Simulation summary

formula & case & theory & remark & specific resistance added to the clean boundary's [fΩ m²] & specific resistance [fΩ m²] & mean electron reflection probability [%] & Landauer conductance per area [×10¹⁵ S/m²] \\
\hline
Cu on the Ni site at the (101) twin boundary in MnP-type NiSi & 1.98 solute atoms per nm² & r2SCAN + Landauer transport & this method missed its lab check on pure metals' clean boundaries; a lower structure may exist; may not be converged & -0.53 & 1.15 & 41.7 & 0.3638 \\
Zn-doped Σ5 (310)[001] symmetric tilt grain boundary in fcc Al & substituting for Al, 0.99 solute atoms per nm² & PBEsol + Landauer transport & the same calculation in r2SCAN missed its lab check on pure metals' clean boundaries; may not be converged & 0.009 & 0.327 & 33.1 & 1.014 \\
Al solute at the bcc Mo Σ17(530)[001] STGB & substituting for Mo, 1.15 solute atoms per nm² & r2SCAN + Landauer transport & this method missed its lab check on pure metals' clean boundaries; may not be converged & 0.117 & 0.977 & 53.9 & 0.5518 \\
Sn at the Σ3 (111)[1-10] symmetric tilt grain boundary in bcc W & substituting for W, 5.75 solute atoms per nm² & r2SCAN + Landauer transport & this method missed its lab check on pure metals' clean boundaries; may not be converged & 0.62 & 2.09 & 63.9 & 0.3048 \\
Si-decorated Σ5(001) twist GB in fcc-Ir & substituting for Ir, 2.71 solute atoms per nm² & r2SCAN + Landauer transport & this method missed its lab check on pure metals' clean boundaries; may not be converged & 0.073 & 0.677 & 57.8 & 0.8544 \\
Mo substituting for Sc at the Σ5 (310)[001] symmetric tilt grain boundary in L12 Al3Sc & 1.89 solute atoms per nm² & r2SCAN + Landauer transport & this method missed its lab check on pure metals' clean boundaries; may not be converged & 0.2 & 1.99 & 53.5 & 0.2689 \\
fluorite CoSi$_{2}$ Σ9 (221)[1$\bar{1}$0] symmetric tilt grain boundary with Al replacing Si & 2.36 solute atoms per nm² & LAK + Landauer transport & the same calculation in r2SCAN missed its lab check on pure metals' clean boundaries; may not be converged & -0.23 & 1.82 & 59.5 & 0.3267 \\
Ta substituting for Al at the Σ3 (111)[1-10] symmetric tilt grain boundary in CsCl-type RuAl & 1.62 solute atoms per nm² & PBEsol + Landauer transport & the same calculation in r2SCAN missed its lab check on pure metals' clean boundaries; the solute hardly binds there; the solute's site lies off the boundary plane; may not be converged & -0.12 & 1.37 & 65.5 & 0.4774 \\
Mn substituting for Al at the Σ5 (310)[001] symmetric tilt grain boundary in θ-CuAl2 & 2.2 solute atoms per nm² & LDA + Landauer transport & the same calculation in r2SCAN missed its lab check on pure metals' clean boundaries; may include another fault beside the boundary; what a magnetic solute adds depends strongly on the functional; may not be converged & 0.22 & 0.651 & 38.7 & 0.5940 \\
Σ7(321)[$\bar{1}$11] symmetric tilt GB of CsCl-type NiAl with Cu replacing Al & 1.09 solute atoms per nm² & r2SCAN + Landauer transport & this method missed its lab check on pure metals' clean boundaries; may not be converged; the boundary changed form in its last relaxation & 0.022 & 0.761 & 44.3 & 0.5815 \\
Ti at the Σ19 (331) symmetric tilt grain boundary about [1$\bar{1}$0] in fcc Cu & substituting for Cu, 0.9 solute atoms per nm² & PBEsol + Landauer transport & the same calculation in r2SCAN missed its lab check on pure metals' clean boundaries; may not be converged & 0.136 & 0.388 & 31.0 & 0.7984 \\
Ru substitutionals on Si sites at the (131) TB in C54 TiSi$_{2}$ & 2.74 solute atoms per nm², with a the shortest axis and c the longest & LAK + Landauer transport & the same calculation in r2SCAN missed its lab check on pure metals' clean boundaries; the solute changed the boundary's structure; may not be converged & 0.090 & 2.00 & 55.7 & 0.2784 \\